Calculated properties

At the r²SCAN level, an O atom (bonded to 2 In and 1 Ga; 3.14 Å from the defect) at interstitial H (charge -1; as a hydroxyl; nearest metals Ga at 2.4 Å, Zn at 2.4 Å, Ga at 2.5 Å, Ga at 2.5 Å and In at 2.8 Å) in a-InGaZnO (In:Ga:Zn = 1:4:1) (remark: such values missed their lab check; a learned potential made the glass; metals trap two of the electrons, and in HSE06 such forms are almost never as stable as charge +1) shows a C_Q (e²qQ/h) of ¹⁷O of 5.06 MHz and an EFG asymmetry parameter η of 0.69.
According to transition-state theory on HSE06-D3(BJ)//r2SCAN+rVV10, the etch step (*N)2(*NH)SiH + H2O(g) → (*N)2SiH(OH)···*NH2 (H2O adding across the Si-N back bond (to *NH)) on (0001)-oriented β-Si3N4 covered by NH2 and NH species at respective areal densities of 6.0 and 6.0 per nm² (periodic slab with a lateral area of 1.50 nm²) (remark: r2SCAN+rVV10 missed its lab check on barriers) has a common logarithm of the rate coefficient in s⁻¹ for crossing the barrier from the adsorbed state at 25 °C of -15.7 and a common logarithm of the rate coefficient in s⁻¹ for crossing the barrier from the adsorbed state at 250 °C of -3.6.
At the ωB97M-V//r2SCAN+rVV10 level, the reaction NH3(g) → NH2* + H* (dissociative adsorption; NH2 goes to the Ga atom and H to the Sb atom) at two bonded surface atoms (bare Ga and bare Sb) on clean GaSb(110) (1.58 nm² cell) (remark: not checked against measurements) shows an energy of adsorption before reaction, with negative values for bound states of -1.23 eV and a reaction energy relative to the separated reactants of 0.23 eV.
According to LAK on r2SCAN geometries, an O atom (bonded to 2 In and 2 Zn; 3.16 Å from the defect) at an O vacancy (charge +2; the missing O was bonded to 2 In and 2 Zn; nearest metals In at 2.2 Å, Zn at 2.3 Å, Zn at 2.5 Å, In at 2.7 Å and Zn at 2.9 Å) in amorphous In-Zn mixed oxide with a molar In-to-Zn ratio of 1:1 (remark: such values missed their lab check; a learned potential made the glass; includes a lasting rearrangement of the glass) has a C_Q (e²qQ/h) of ¹⁷O of -2.19 MHz.
At the RPBE//rev-vdW-DF2 level, the surface reaction MoF6* + Si* ⟶ MoF5* + SiF* on the Mo(111) slab (remark: this method puts whole depositions too far uphill) shows a reaction energy with each species adsorbed separately of -1.22 eV.
According to r2SCAN on HSE06 geometries, a complex of a Ga atom occupying an Al lattice site and Cu in an interstitial position in α-Al2O3 (No. 167) (charge +3, spin 1, about C1 symmetry, nucleus: Al with 6 O at 1.80 to 1.99 Å and 1 Cu at 2.28 Å, 2.28 Å from the atom with the most spin) (remark: the isotropic part lacks core polarization) has a ²⁷Al Fermi contact coupling A_iso of -4.80 MHz and a b(²⁷Al) = (A∥ − A_iso)/2 of 0.66 MHz.
At the harmonic transition-state theory on optB88-vdW//rev-vdW-DF2 level, the reaction CH2NC* → CH2* + CN* on Ni/Si-terminated NiSi(111) (remark: the same calculation in rev-vdW-DF2 missed its lab check on barriers; the surface itself rearranges) shows a log10 of the backward rate constant in site⁻¹ s⁻¹ at 300 °C and unit coverages of -1.5.
According to HSE, a Tc atom occupying a Hf lattice site in monoclinic HfO2 (charge +2, spin 1/2, about C1 symmetry, nucleus: O with 1 Tc at 1.86 Å and 2 Hf at 2.23 to 2.27 Å, 1.86 Å from the atom with the most spin) has a ¹⁷O isotropic hyperfine coupling constant of -3.88 MHz, a ¹⁷O dipolar hyperfine coupling T (A∥ = a_iso + 2T) of -13.6 MHz, a CQ(¹⁷O) of -5.12 MHz, an EFG asymmetry parameter η of 0.38, a local spin population from Voronoi analysis of 0.060 electrons and a spin-up minus spin-down s occupation in the atom's PAW sphere of 0.001 electrons.